Computed values

Calculations on a shorted MFM stack of TiN(110)/o-Hf0.5Zr0.5O2(001) (Pca21)/TiN(110) (8 cation planes thick, ordered alloy, rock-salt TiN strained to fit the film, abrupt single-domain model, polarization counted from cubic fluorite, at the interface that the polarization points toward) with r2SCAN+rVV10 (remark: not checked against measurements; the film reconstructed here) yield an area-normalised count of contacts from film hafnium to electrode nitrogen of 5.0 per nm², a length of the shortest contact between hafnium in the film and nitrogen in the electrode of 2.14 Å, an average Hf(film)–N(electrode) bond length of 2.29 Å, an area-normalised count of contacts from film zirconium to electrode titanium of 15.1 per nm², a length of the shortest contact between zirconium in the film and titanium in the electrode of 2.76 Å and an average Zr(film)–Ti(electrode) bond length of 3.25 Å. Calculations on a shorted MFM stack of TaN(110)/o-Hf0.5Zr0.5O2(001) (Pca21)/TaN(110) (8 cation planes thick, ordered alloy, rock-salt TaN strained to fit the film, abrupt single-domain model, polarization counted from cubic fluorite, at the interface that the polarization points away from) with r2SCAN+rVV10 (remark: not checked against measurements; the film reconstructed here) yield an area-normalised count of contacts from film hafnium to electrode nitrogen of 3.8 per nm², a length of the shortest contact between hafnium in the film and nitrogen in the electrode of 2.52 Å, an average Hf(film)–N(electrode) bond length of 2.61 Å, an area-normalised count of contacts from film zirconium to electrode tantalum of 12.6 per nm², a length of the shortest contact between zirconium in the film and tantalum in the electrode of 2.88 Å and an average Zr(film)–Ta(electrode) bond length of 3.50 Å.